Computed values

Within revPBE, GeO4W (space group P2/c) (remark: doubtful: it includes the strain energy of another functional's geometry) is found to have a total energy with respect to the Pnna structure of 31.38 meV per atom.